Calculated properties

According to PBEsol, a film, in (100) orientation, of Ga2Pt2Ba (t ≈ 9 Å, outermost Ga atoms replaced with Sn) has a vacuum work function of 3.47 eV.

At the MS-PBEl level, a neutral Te vacancy (site 3 of 3) in a sheet of Ta2Te3 (30-atom cell) shows a vacuum work function of 4.27 eV.

At the HISS level, Ag2Au2Mg3(0001) surface in R-3m (20.1 Å thick film) (remark: doubtful) shows a vacuum work function of 3.80 eV.

At the BEEF-vdW level, CuPd7P2(100) surface in I4/mmm (3.9 Å thick film) shows a vacuum work function of 4.91 eV.

According to r2SCAN, MoV2Nb8(001) surface in C2/m (10.6 Å thick film) has a vacuum work function of 3.84 eV.

According to PBEsol, Ru5TaTi4(101) surface in P4/mmm (12.0 Å thick film) has a vacuum work function of 3.83 eV.

At the vdW-DF3-opt1 level, an isolated sheet of VMoS3Se in Cm (layer count 1) (remark: doubtful) shows a vacuum work function of 6.08 eV.

According to r2SCAN+D3(BJ)-ATM, AgPd2W(110) surface in P4/mmm (7.9 Å thick film) has a vacuum work function of 4.48 eV.

According to r2SCAN, a film, in (100) orientation, of CuAg2Mg (~10 Å slab cut parallel to {110} of the tetragonal parent structure, with Cd occupying the outermost Ag sites) has a vacuum work function of 4.03 eV.

At the LDA level, a film, in (010) orientation, of Ni5Si (t ≈ 11 Å, outermost Ni atoms replaced with Cu) shows a vacuum work function of 4.45 eV.

At the rVV10 level, N substituting for S (site 8 of 9) in a sheet of W2Mo3S9Se (11.1% N) (remark: doubtful) shows a vacuum work function of 5.78 eV.

According to PBEsol, AgCa2N(001) surface in Cmcm (4.9 Å thick film) has a vacuum work function of 2.73 eV.

At the PBEsol level, the (100) surface of MoAs2 in Cmc21 (9.7 Å film) shows a vacuum work function of 4.25 eV.

According to LDA, the (001) surface of Y2NiN2 in I4/mmm (11.9 Å film) has a vacuum work function of 2.85 eV.

According to PBEsol, a film, in (010) orientation, of Ni2PdP (≈8-Å-thick layer, indices in the ordered crystal's lattice basis) has a vacuum work function of 4.84 eV.

At the r2SCAN level, Fe4TaHf5(101) surface in P4/mmm (9.2 Å thick film) shows a vacuum work function of 3.87 eV.

According to r2SCAN, AlCoTi(100) surface in I4mm (7.0 Å thick film) has a vacuum work function of 3.85 eV.

According to r2SCAN+D3(BJ), an isolated sheet of VHf3S2Se6 in Cm (layer count 1) has a vacuum work function of 5.85 eV.

According to HSE06, GeSiCSn(100) surface in Pmm2 (9.0 Å thick film) has a vacuum work function of 4.65 eV.

At the r2SCAN level, Bi4ScMg2Ba2(001) surface in C2/m (14.4 Å thick film) shows a vacuum work function of 2.39 eV.

At the PBEsol level, PtW4Ta5(101) surface in P4/mmm (12.7 Å thick film) shows a vacuum work function of 4.06 eV.

According to HSE06, a film, in (11-20) orientation, of PdPtLa2 (roughly 8 Å in thickness, a {110} face of the cubic parent, outermost lanthanum substituted with gadolinium) (remark: doubtful: this k-mesh is coarse for a metal) has a vacuum work function of 3.47 eV.

At the r2SCAN level, ordered Ta0.8Nb0.2W(101) surface in P4/mmm (9.4 Å thick film) shows a vacuum work function of 3.96 eV.

According to HSE06, Al4NiCo2Rh(10-10) surface in R-3m (4.7 Å thick film) (remark: doubtful) has a vacuum work function of 4.42 eV.

According to HISS, Ni4Co2Zr(101) surface in I4/mmm (3.7 Å thick film) (remark: doubtful) has a vacuum work function of 4.44 eV.

At the PBEsol level, the (101) surface of CuAl6 in I4/mmm (8.4 Å film) shows a vacuum work function of 3.92 eV.

At the r2SCAN level, SnMn(10-11) surface in P6/mmm (10.6 Å thick film) shows a vacuum work function of 4.36 eV.

According to r2SCAN, PtHf6P2(10-10) surface in P-62m (12.7 Å thick film) has a vacuum work function of 3.92 eV.

According to LDA, ZnRh2Ge(110) surface in P4/mmm (8.5 Å thick film) has a vacuum work function of 5.09 eV.

At the MS-PBEl level, the (001) surface of V in Pm-3n (8.9 Å film) shows a vacuum work function of 4.19 eV. Measurements on V (Im-3m) find a work function of 4.12 eV (thermionic).

According to PBEsol, the (100) surface of BaVN3 in Cmcm (4.2 Å film) (remark: doubtful: the cells may differ in a second way, such as a distortion that only some of them made, so their differences needn't come from the stated change) has a vacuum work function of 2.86 eV.

At the HSE06 level, hexagonal Ta2N(11-20) surface in P-31m (7.9 Å thick film) shows a vacuum work function of 3.93 eV.